Calculated properties

PtCo2RuAl4 (I4/mmm) was studied in PBEsol (remark: doubtful: the cell and its end members may not have kept one structure), where its PtCo3Al4–PtRu3Al4 mixing energy (P4/mmm endmembers as reference) equals -7.606 meV/atom.